{"formula": "hafnium zirconium oxide (HfZrO4)", "sg": "Pc", "case": "C_O–La_Hf center, polar orthorhombic phase, Hf and Zr in alternate (001) planes, charge 0, spin 1/2, on the O site with 2 Hf and 2 Zr at a mean 2.19 Å, about C1 symmetry, nucleus: O with 2 Hf at 2.02 to 2.23 Å and 1 Zr at 2.14 Å, 2.83 Å from the atom with the most spin", "xc": "hybrid DFT (HSE06)", "remark": "this charge is never the stable one", "smallest-magnitude principal value of the ¹⁷O hyperfine tensor [MHz]": -3.48, "¹⁷O principal hyperfine coupling constant (middle by magnitude) [MHz]": -3.67, "¹⁷O HFC principal value A_ii (greatest in magnitude) [MHz]": -13.9, "core contribution to the ¹⁷O Fermi contact term [MHz]": 2.60}